Calculated properties

HSE06 ΔSCF on r2SCAN+rVV10 geometries predicts that a surface Hf atom (bonded to 5 O and F, and to F of the adsorbate; 3.1 Å below the adsorbate-free surface's top heavy atom) beside intact adsorbed BF3 on amorphous HfO2 with 6.7 F per nm² (coverage 0.84 per nm²) (remark: its lab check passed, but had no case like this; one small patch, and a learned potential made the glass; the surface is metastable, as it has a lower form; less sure for a transition metal in a compound) has a Hf 4f7/2 binding energy shift relative to the substrate peak of 0.95 eV.